formula, case, theory, remark, result
CH3NCH(ads) → CH2NCH(ads) + H(ads) on ε-TaN(10-11) (N termination), -, optB88-vdW//rev-vdW-DF2, not checked against measurements, reaction energy (each species adsorbed separately) -0.49 eV
"H-covered Si(001)-(2×1) with unrebonded SB step edges, apart from the reacting sites", "reaction SiH3* + H* → SiH2* + H2(g) (elimination from an adsorbed fragment; the group's H leaves with the other site's H) at two neighbouring atoms of a step's edge (Si-SiH3 and Si-H), periodic surface cell, 4.73 nm²", HSE06-D3(BJ)//r2SCAN+rVV10, not checked against measurements, "reaction energy (to the separated products, at the best site found) 1.16 eV"
clean tungsten (110) surface, "reaction [C2H5O]* + Mo(NtBu)2(NMe2)2 → NMe2* + [C2H5O]Mo(NtBu)2(NMe2) (Mo(NtBu)2(NMe2)2 = bis(tert-butylimido)bis(dimethylamido)molybdenum) at a full inhibitor layer of ethanol (bound by EtOH → C2H5O* + ½ H2; 6.7 per nm²), less one molecule per cell,, simulation cell cross-section 1.48 nm²", r2SCAN+rVV10, not checked against measurements; the reference layer relaxed to a lower form; the separated products may be too high, reaction energy (from the separated reactants to the separated products) 0.74 eV
H–O bond scission of OH* to H* + O* over Ru(10-11), -, rev-vdW-DF2, not checked against measurements, reaction energy (each species adsorbed separately) -0.59 eV
AlH2(CH3)* → AlH(CH3)* + H* on the Al-terminated Al3Ta(110) surface, -, RPBE//rev-vdW-DF2, this method puts whole depositions too far uphill, reaction energy (each species adsorbed separately) 0.68 eV
dissociation step *Al(C2H5)Cl2 → *AlCl2 + *C2H5 on the Al-terminated (001) facet of theta-phase CuAl2, -, r2SCAN+rVV10//rev-vdW-DF2, this method puts whole depositions too far uphill, reaction energy (each species adsorbed separately) 0.26 eV
clean TiN (100) facet, "reaction HfCp2Me2 → Hf(C5H5)Me2* + C5H5* (HfCp2Me2 = bis(cyclopentadienyl)dimethylhafnium), simulation cell cross-section 1.16 nm²", rev-vdW-DF2//r2SCAN+rVV10, not checked against measurements, reaction energy (from the separated reactants to the adsorbed products) -0.72 eV
the reaction SiH3* → SiH2* + H* on Si-terminated MnP-type RhSi(011) (axes b < a < c), -, RPBE//rev-vdW-DF2, not checked against measurements, reaction energy (each species adsorbed separately) -0.10 eV
Ti(0001) + 0.8 F nm⁻² (terrace), "etch step *TiF3 + *F → TiF4(g) (the Ti is an adatom, and takes F from the terrace), 1.19 nm^2 surface supercell", rev-vdW-DF2//r2SCAN+rVV10, not checked against measurements; its electronic state is in doubt; r2SCAN+rVV10's magnetism here may be an artefact, "reaction energy (to the separated products) 4.09 eV; reaction energy (to the adsorbed products, before desorption) 0.48 eV; desorption energy of the gaseous product 3.61 eV; reaction energy (to the adsorbed product in its lowest form found) 0.17 eV; desorption energy of the gaseous product (from its lowest adsorbed form found) 3.91 eV"
reaction Ni(iPr-dad)2* → Ni(CH3CH(CH3)NCHCHNC(CH3)CH3)(iPr-dad)* + H* on Ni/Si-terminated NiSi(111) precovered with 13.0 Si per nm², "1.54 nm² cell, iPr-dad: 1,4-diisopropyl-1,4-diazabutadiene", optB88-vdW//rev-vdW-DF2, this method puts whole depositions too far uphill; the surface itself rearranges; the search may have missed a lower arrangement of the layer, reaction energy (each species adsorbed separately) -1.81 eV
"amorphous SiBCN (hydrogen content 8 at.%, cell composition Si28B24N54C8H10)", "reaction B-N + NH3 → B-NH2 + H-N of one molecule with one B-N bond, one B–N bond (1.48 Å) chosen for a low-lying TS, with 2 N and 1 C around the attacked B, and 2 B and 1 Si around the leaving N, whose other bonds lie at 102° and 112° to it", r2SCAN+rVV10, this method missed its lab check on reaction energies; the glass is a bond-switching model; other bonds change too; this glass's gap and easiest reactions may be those of defects; the molecule falls apart with next to no barrier, "reaction energy (from the free gas and the empty glass, negative if favourable) -1.25 eV"
HN(CH3)2* → N(CH3)2* + H* on Co/Si-terminated CoSi(100), -, r2SCAN+rVV10//rev-vdW-DF2, not checked against measurements; the slab's lower magnetic state isn't used, reaction energy (each species adsorbed separately) 0.14 eV
surface reaction SiHBr2_ads → SiBr2_ads + H_ads on single-crystal Mo(111), -, rev-vdW-DF2, not checked against measurements, reaction energy (each species adsorbed separately) -0.37 eV
amorphous Si3N4 with surface densities of 4.3 NH2 and 4.3 NH per nm², "reaction N-H* + Ru(tmm)(CO)3 → N-Ru(CO)3(tmm·H)* (Ru(tmm)(CO)3 = tricarbonyl(trimethylenemethane)ruthenium) at a full inhibitor layer of dichlorodimethylsilane (bound by SiMe2Cl2 + H* → SiC2H6Cl* + HCl; 2.6 per nm²), less one molecule per cell,, simulation cell cross-section 1.16 nm²", optB88-vdW//r2SCAN+rVV10, not checked against measurements; its edge-sharing tetrahedra may be unusually reactive; one patch of a glass that a learned potential made; the slab has a lower form, reaction energy (from the separated reactants to the adsorbed products) -0.15 eV
amorphous SiO2 with 4.1 OH per nm², "reaction [C5H13O2Si]* + Ru(dmbd)(CO)3 → [C5H13O2Si]Ru(dmbd)(CO)2* + CO (Ru(dmbd)(CO)3 = tricarbonyl(2,3-dimethylbutadiene)ruthenium) at a full inhibitor layer of trimethoxy(propyl)silane (bound by Si(nPr)(OMe)3 + H* → SiC5H13O2* + CH4O; 2.8 per nm²), less one molecule per cell,, 1.45 nm² cell", rev-vdW-DF2//r2SCAN+rVV10, not checked against measurements; one patch of a glass that a learned potential made; the slab has a lower form, reaction energy (from the separated reactants to the adsorbed products) 1.07 eV; reaction energy (from the separated reactants to the separated products) 1.20 eV
CH3CH(CH3)CH(CH3)CH3* → CH3CH(CH3)C(CH3)CH3* + H* step on ruthenium/silicon-terminated CsCl-type RuSi(110), -, rev-vdW-DF2, not checked against measurements, reaction energy (each species adsorbed separately) 0.70 eV
breakdown of CF3CO* into CF3* and CO* on an Rh(111) surface carrying a preadsorbed O layer of 6.0 atoms per nm², cell cross-section 1.01 nm^2, RPBE//rev-vdW-DF2, not checked against measurements, reaction energy (each species adsorbed separately) -0.98 eV
reaction Ti(CH3CH(CH3)O)4* → Ti(CH3CH(CH3)O)3* + CH3CH(CH3)O* on Al-terminated γ-TiAl(110), -, rev-vdW-DF2, this method puts whole depositions too far uphill, reaction energy (each species adsorbed separately) 0.20 eV
"bare tetragonal W2N(001), of the β-Mo2N type", "reaction aniline → NHPh* + H* (by N-H scission, on the surface's metal atoms), simulation cell cross-section 1.46 nm²", rev-vdW-DF2//r2SCAN+rVV10, not checked against measurements; its electronic state is in doubt; the slab has a lower form, reaction energy (from the separated reactants to the adsorbed products) -3.39 eV
surface reaction CHNCH2CH2N_ads → NCH2CH2N_ads + CH_ads at the Al/Ni-terminated (110) surface of NiAl, -, RPBE//rev-vdW-DF2, not checked against measurements, reaction energy (each species adsorbed separately) -0.17 eV
organosilicate glass (SiCOH) with one methyl group to three Si (modelled as Si30C10O55H30), "reaction Si-O + HF → Si-F + H-O of one molecule with one Si-O bond, at one 1.63 Å bond picked for a low transition state, with the attacked Si bonded to 4 O, and the leaving O to 2 Si at an angle of 127° to the bond", r2SCAN on r2SCAN+rVV10 geometries, the same calculation in r2SCAN+rVV10 missed its lab check on reaction energies; the glass is a bond-switching model, "reaction energy (from the free gas and the empty glass, negative if favourable) -0.48 eV"
AlN(10-10) with each topmost Al capped by one NH2 and each topmost N by one H, "etch step *Al + *NH2 + HBr(g) → *Al-Br + NH3(g) (HBr turning NH2 into NH3), supercell cross-section 0.93 nm²", r2SCAN+rVV10, not checked against measurements, "reaction energy (from the separated reactants to the separated products) -0.85 eV; reaction energy (from the separated reactants to the separated products, at the best site found) -0.96 eV"
2×1 reconstruction of the clean Si(001) surface, "reaction SiCl2(g) → SiCl2* (addition to dangling bonds; the Si atom bridges the two sites) at the two atoms of one dimer (bare Ge and bare Ge), periodic surface cell, 2.36 nm²", RPBE//r2SCAN+rVV10, not checked against measurements, reaction energy (from the separated reactants to the product) -1.19 eV
the reaction CH3CH2CH2* → CH3CH2CH* + H* on Si/Ti-terminated C54-TiSi2(131) (axes a < b < c), -, RPBE//rev-vdW-DF2, not checked against measurements, reaction energy (each species adsorbed separately) 0.12 eV
the reaction SiCl3OH* → SiCl2OH* + Cl* on Si-terminated tetragonal MoSi2(112), -, r2SCAN+rVV10//rev-vdW-DF2, not checked against measurements, reaction energy (each species adsorbed separately) -1.28 eV
the reaction Zn(hfac)* → Zn* + hfac* on Ir(111), hfac: hexafluoroacetylacetonate, RPBE//rev-vdW-DF2, this method puts whole depositions too far uphill, reaction energy (each species adsorbed separately) 0.62 eV
the reaction Ni(CH2CHCH2)(CH2CCH2)* → Ni(CH2CHCH2)* + CH2CCH2* on Si-terminated NiSi2(111), -, rev-vdW-DF2, this method puts whole depositions too far uphill, reaction energy (each species adsorbed separately) -0.61 eV
reaction Co(tmeda)* → Co* + tmeda* on Si-terminated CoSi2(111) precovered with 16.1 Si per nm², "1.12 nm² cell, tmeda: tetramethylethylenediamine", RPBE//rev-vdW-DF2, this method puts whole depositions too far uphill, reaction energy (each species adsorbed separately) 0.88 eV
amorphous Al2O3 film surface with an areal OH density of 7.2/nm², "reaction O-H* + Hf(NMe2)4 → O-Hf(NMe2)3* + HNMe2 (Hf(NMe2)4 = tetrakis(dimethylamido)hafnium) at a full inhibitor layer of acetic acid (bound by AcOH + OH* → C2H3O2* + H2O; 5.4 per nm²), simulation cell cross-section 1.11 nm²", rev-vdW-DF2//r2SCAN+rVV10, "not checked against measurements; a surface atom is drawn up, over an unknown barrier; one patch of a glass that a learned potential made; the reference layer relaxed to a lower form; the slab has a lower form", reaction energy (from the separated reactants to the adsorbed products) 0.78 eV; reaction energy (from the separated reactants to the separated products) 0.89 eV
the reaction NH3* + Br* → NH2* + HBr* on Mo/N-terminated β-Mo2N(001), -, RPBE//rev-vdW-DF2, not checked against measurements; the program warned about an electronic state, reaction energy (each species adsorbed separately) 1.88 eV
the reaction SiI2OH* → SiI2* + OH* on Si-terminated Mo3Si(110), -, r2SCAN+rVV10//rev-vdW-DF2, not checked against measurements, reaction energy (each species adsorbed separately) 0.54 eV
bare Cu(111), "reaction Si(nBu)(OH)3 → C4H11O3Si* + H* (by O-H scission; Si(nBu)(OH)3 = butyltrihydroxysilane), 0.88 nm² cell", RPBE//r2SCAN+rVV10, not checked against measurements, reaction energy (from the separated reactants to the adsorbed products) 0.79 eV